Simulation summary

Within DFT-PBEsol, BaLaZnNbO₆ [P1] (-3% uniaxial strain along [001], other dimensions held) is found to have a computed band gap of 3.1 eV.